Computed values

## Cmcm HfGe2(010) on I-42m Cu2CdGeTe4(001)
r2SCAN+rVV10 with HSE06 band edges results
remark: this method failed a lab check: a barrier's change between two metals on one substrate
n-type Schottky barrier: 0.35 eV
p-type Schottky barrier: 0.18 eV

## Pm-3m CoGa(110) on Cm AlGa3N4(010) [wurtzite (11-20)]
r2SCAN+rVV10 with HSE06 band edges results
remark: this method failed a lab check: a barrier's change between two metals on one substrate
n-type Schottky barrier: 1.64 eV
p-type Schottky barrier: 2.09 eV

## hcp Er(10-10)/zircon-type HfSiO₄(101) interface
r2SCAN+rVV10 with HSE06 band edges results
remark: this method failed a lab check: a barrier's change between two metals on one substrate; 4f levels left out
n-type Schottky barrier: 2.33 eV
p-type Schottky barrier: 4.96 eV

## Er₃Si₅ contact to ZnSe(110)
r2SCAN with HSE06 band edges results
remark: this method failed a lab check: a barrier's change between two contacts on one III–V crystal; this method failed a lab check: a barrier's change between two nitrides or other such compounds on Si or Ge; 4f levels left out
n-type Schottky barrier: 0.96 eV
p-type Schottky barrier: 1.33 eV

## YRh₂ contact to AlGaN₂(0001)
r2SCAN with HSE06 band edges results
remark: this method failed its lab check
n-type Schottky barrier: 1.73 eV
p-type Schottky barrier: 2.45 eV

## Cr3Ge on GaN(000-1)
r2SCAN with HSE06 band edges results
remark: this method failed its lab check
n-type Schottky barrier: 0.76 eV
p-type Schottky barrier: 2.40 eV

## Yb contact to α-Ga₂O₃(0001)
r2SCAN with HSE06 band edges results
remark: this method failed its lab check
n-type Schottky barrier: -0.32 eV
p-type Schottky barrier: 4.94 eV

## Y₃Si₅ contact to Si(110), with Hf segregated at the interface
r2SCAN with HSE06 band edges results
remark: this method failed its lab check
n-type Schottky barrier: 0.44 eV
p-type Schottky barrier: 0.67 eV

## hexagonal CrSb(0001)/monoclinic CaTiSiO₅(100) interface
r2SCAN+rVV10 with HSE06 band edges results
remark: this method failed a lab check: a barrier's change between two metals on one substrate
n-type Schottky barrier: 0.48 eV
p-type Schottky barrier: 4.25 eV

## Ca₃Au contact to Si(001)
r2SCAN with HSE06 band edges results
remark: this method failed its lab check
n-type Schottky barrier: 0.13 eV
p-type Schottky barrier: 0.99 eV

## ZrGa contact to CdTe(001)
r2SCAN with HSE06 band edges results
remark: this method failed its lab check
n-type Schottky barrier: 0.35 eV
p-type Schottky barrier: 0.89 eV

## WSi₂ contact to GaP(001)
r2SCAN with HSE06 band edges results
remark: this method failed a lab check: a barrier's change between two contacts on one III–V crystal; this method failed a lab check: a barrier's change between two nitrides or other such compounds on Si or Ge
n-type Schottky barrier: 1.24 eV
p-type Schottky barrier: 1.00 eV

## TiRh₃ contact to Si(001)
r2SCAN with HSE06 band edges results
remark: this method failed its lab check
n-type Schottky barrier: 0.73 eV
p-type Schottky barrier: 0.39 eV

## tetragonal FePt(100)/monoclinic LaTaO₄(001) interface
r2SCAN+rVV10 with HSE06 band edges results
remark: this method failed a lab check: a barrier's change between two metals on one substrate
n-type Schottky barrier: 0.53 eV
p-type Schottky barrier: 4.47 eV

## face-centered cubic Ag(111)/grossite CaAl₄O₇(11-1) interface
r2SCAN+rVV10 with HSE06 band edges results
remark: this method failed a lab check: a barrier's change between two metals on one substrate
n-type Schottky barrier: 2.95 eV
p-type Schottky barrier: 2.93 eV

## body-centered cubic Nb(111)/tetragonal LaOF(101) interface
r2SCAN+rVV10 with HSE06 band edges results
remark: this method failed a lab check: a barrier's change between two metals on one substrate
n-type Schottky barrier: 2.13 eV
p-type Schottky barrier: 4.26 eV

## ZnO(10−10)/Sn(100) interface
r2SCAN+rVV10 with HSE06 band edges results
n-type Schottky barrier: -0.21 eV

## cubic VN(100)/monoclinic ZrO₂(110) interface
r2SCAN+rVV10 with HSE06 band edges results
remark: this method failed a lab check: a barrier's change between two metals on one substrate
n-type Schottky barrier: 1.51 eV
p-type Schottky barrier: 3.69 eV

## ErAs contact to 3C-SiC(001)
r2SCAN with HSE06 band edges results
remark: this method failed its lab check; 4f levels left out
n-type Schottky barrier: 0.61 eV
p-type Schottky barrier: 1.61 eV

## B2 HoHg(110)/cubic InSb(110) interface
r2SCAN+rVV10 with HSE06 band edges results
remark: this method failed a lab check: a barrier's change between two metals on one substrate; 4f levels left out
n-type Schottky barrier: -0.24 eV
p-type Schottky barrier: 0.33 eV

## cubic ZrN(100)/cubic In₂O₃(100) interface
r2SCAN+rVV10 with HSE06 band edges results
remark: this method failed a lab check: a barrier's change between two metals on one substrate
n-type Schottky barrier: -0.54 eV
p-type Schottky barrier: 3.14 eV

## Ni2In3 on GaN(10-10)
r2SCAN with HSE06 band edges results
remark: this method failed its lab check
n-type Schottky barrier: 1.12 eV
p-type Schottky barrier: 2.03 eV

## La5Si3 on Si(111), with segregated H
r2SCAN with HSE06 band edges results
remark: this method failed its lab check
n-type Schottky barrier: 0.44 eV
p-type Schottky barrier: 0.67 eV

## hexagonal AlB₂(0001)/hexagonal MoSe₂(0001) interface
r2SCAN+rVV10 with HSE06 band edges results
remark: this method failed a lab check: a barrier's change between two metals on one substrate
n-type Schottky barrier: 1.25 eV
p-type Schottky barrier: 0.15 eV